r²SCAN predicts that orthorhombic Ag<sub>2</sub>HgSF<sub>2</sub> (space group Cmcm) has a fluorine electric field gradient (V<sub>zz</sub>) of 6.45 ×10²¹ V/m² and a F quadrupolar asymmetry parameter η<sub>Q</sub> of 0.31.
r²SCAN predicts that orthorhombic Na<sub>2</sub>IrH<sub>5</sub> (space group Pnma) has an Ir 5d orbital occupancy per atom of 8.2, a barycentre of the filled part of the Ir 5d band referenced to the valence band edge E<sub>v</sub> of -1.29 eV, a H 1s orbital occupancy per atom of 1.3 and a barycentre of the filled part of the H 1s band referenced to the valence band edge E<sub>v</sub> of -2.97 eV.
r²SCAN predicts that TaVW4 (space group P4/mmm) has a V quadrupolar coupling constant C<sub>Q</sub> (absolute value) of 0.622 MHz and a highest zero-field quadrupole resonance frequency of the V nuclei of 0.133 MHz.
r²SCAN gives Ba2MnSe3 (space group Pnma) a T<sub>MF</sub> of 132 K, a Θ<sub>CW</sub> of -163 K and a bandwidth of the spin-wave dispersion of 15 meV. Measurements on it find a Curie-Weiss temperature of -150 K (from data above 300 K, magnetic susceptibility).